{"compound": "orthorhombic Al2 As2 Ga2 P1 Sb1", "space_group": "Fmm2, No. 42", "method": "PET-OMat-S (machine-learned potential)", "volume [Å³ per atom]": 24.4}